Computed values

SrNpBr$_6$ in #148 was studied in r2SCAN+U, where its formation enthalpy equals -1.91 eV per atom.
LiTlMgBr4 in P21/m was studied in r2SCAN+rVV10, where its formation enthalpy equals -1.43 eV per atom.
Cr$_4$Rh$_2$Ir$_3$ in #12 was studied in r²SCAN, where its formation enthalpy equals -0.18 eV per atom.
PbCd$_2$Ni$_6$Te$_3$O$_{18}$ in #176 was studied in r2SCAN+U, where its formation enthalpy equals -1.32 eV per atom.
Ca$_2$MgGa$_3$ in #8 was studied in r²SCAN, where its formation enthalpy equals -0.47 eV per atom.
AgBi in #11 was studied in r2SCAN+rVV10, where its formation enthalpy equals 0.12 eV per atom.
Li$_2$Mg$_2$Si$_4$O$_{11}$ in #2 was studied in r²SCAN, where its formation enthalpy equals -2.94 eV per atom.
Sc$_4$Ta$_2$Sn$_3$C$_3$ in #15 was studied in r²SCAN, where its formation enthalpy equals -0.75 eV per atom.